Simulation summary

Within PET-OMat-S (machine-learned potential), the (001) surface of B1 KCl (9.4 Å slab) is found to have an E_surf of 0.1 J m⁻². In experiments on the (001) surface of KCl (Fm-3m), the surface energy is 0.11 J/m² ((001) face, extrapolated to 0 K, cleavage or contact angle).
The (110) surface of MoWGe2Si2 (P4mm) (4.6 Å slab) was studied in PBE, where its E_surf equals 1.8 J m⁻².
Within PBE, the (11-20) surface of MoRu (P-6m2) (8.2 Å film) (remark: doubtful: it includes the strain energy of another functional's geometry) is found to have an E_surf of 2.6 J m⁻².
The (110) surface of NbGaO4 (C2/m) (10.8 Å slab) was studied in MACE-MPA-0 (machine-learned potential), where its E_surf equals 0.6 J m⁻².
The (001) surface of Mg4ZnO5 (Immm) (15.1 Å film) was studied in SevenNet-l3i5 (machine-learned potential), where its E_surf equals 2.1 J m⁻².
The (11-20) surface of SrGeTeS6 (P312) (6.3 Å slab) was studied in PBE (remark: doubtful: the cells may differ in a second way, such as a distortion that only some of them made, so their differences needn't come from the stated change), where its E_surf equals -0.3 J m⁻².
The (100) surface of CuCo (C2/m) (16.2 Å slab) was studied in EAM (force field), where its E_surf equals 1.7 J m⁻².
The (110) surface of NbTaC2 (P4/mmm) (8.9 Å slab) was studied in LDA, where its E_surf equals 1.9 J m⁻².
Within r2SCAN, the (001) surface of GaAu (Pnma) (9.4 Å slab) is found to have an E_surf of 0.9 J m⁻².
The (010) surface of Au3Ag (C2/m) (8.6 Å film) was studied in EAM (force field), where its E_surf equals 1.1 J m⁻².
The (11-20) surface of Al2NP (R3m) (6.9 Å slab) was studied in PBE+D3(BJ) (remark: doubtful: it includes the strain energy of another functional's geometry), where its E_surf equals 0.8 J m⁻².
The (11-20) surface of Ge2SiC (R3m) (5.3 Å slab) was studied in PBE+D3(BJ) (remark: doubtful: it includes the strain energy of another functional's geometry), where its E_surf equals 1.0 J m⁻².
The (100) surface of beta-AlGaO3 (11.9 Å slab) was studied in MACE-MPA-0 (machine-learned potential), where its E_surf equals 0.4 J m⁻².
The (0001) surface of alpha-quartz SiO2 (P3221) (11.0 Å slab) was studied in PBE+D3 (remark: doubtful: it includes the strain energy of another functional's geometry), where its E_surf equals 2.3 J m⁻². In experiments on SiO2 (quartz, P3121), the mean surface energy is 0.78 J/m² (powder).
Within rSCAN, the (100) surface of Ga3AsSb2 (I-4m2) (8.4 Å slab) (remark: doubtful: it includes the strain energy of another functional's geometry) is found to have an E_surf of 0.6 J m⁻².
The (100) surface of Nb2GeSe (Imm2) (5.2 Å slab) was studied in PET-MAD-S 1.6 (machine-learned potential), where its E_surf equals 2.0 J m⁻².
The (10-10) surface of TiSiC2 (P63mc) (8.4 Å slab) was studied in PET-OMAD-S (machine-learned potential), where its E_surf equals 2.0 J m⁻².
The (010) surface of CuAgS (Pnma) (4.0 Å slab) was studied in PBEsol, where its E_surf equals 0.4 J m⁻².
The (010) surface of Sb4S3Te3 (C2/m) (8.1 Å slab) was studied in r2SCAN (remark: doubtful: it includes the strain energy of another functional's geometry), where its E_surf equals 0.1 J m⁻².
Within PBEsol, the (11-20) surface of A-type Y2O3 (P-3m1) (5.5 Å film) is found to have an E_surf of 1.6 J m⁻². As measured, Y2O3 (cubic, Ia-3) has a mean surface energy of 1.66 J/m² (surface enthalpy).
The (0001) surface of WSiGe (P3212) (6.7 Å slab) was studied in PBEsol, where its E_surf equals 1.9 J m⁻².
Within LDA, the (010) surface of Na2K3Cl5 (Immm) (12.1 Å slab) (remark: doubtful: it includes the strain energy of another functional's geometry) is found to have an E_surf of 0.2 J m⁻².
Within r2SCAN, the (010) surface of PbSiGe2 (Cm) (6.3 Å film) (remark: doubtful: it includes the strain energy of another functional's geometry) is found to have an E_surf of 0.7 J m⁻².
Within EAM (force field), the (010) surface of Ta2WMo2 (Fmmm) (6.9 Å film) is found to have an E_surf of 2.2 J m⁻².